Simulation summary

Within r2SCAN on HSE06 geometries, the boron vacancy in c-BN (charge -2, spin 1/2, about C3v symmetry, nucleus: B with 4 N at 1.56 Å, 3.83 Å from the atom with the most spin, mean of 3 alike) is found to have a quadrupole coupling eQVzz/h of ¹¹B of 0.07 MHz and a net spin on the atom (in its Voronoi cell) of 0.004 electrons.